InGaZnO4 (P2/m), interstitial Ga, Ga and Zn ordered in rows, charge +2, spin 1/2, about Cs symmetry | DD-PBE0 on HSE06 geometries (remark: this charge is never the stable one) | total net spin on gallium atoms 0.17 electrons | total net spin on indium atoms 0.23 electrons | total net spin on oxygen atoms 0.58 electrons | total net spin on zinc atoms 0.02 electrons